Simulation summary

crystal & space group & functional & result \\
\hline
Li6Si2O7 & P-421m & r2SCAN+rVV10 & density 2.46 g/cm³; energy above competing phases 17 meV/atom; cohesive energy 5.26 eV/atom \\
Co1 Fe3 O6 & No. 8 & r2SCAN+U & largest atomic moment 3.89 μB; magnetisation 0.11 T; lead of parallel spins over the best other order -266 meV per magnetic atom \\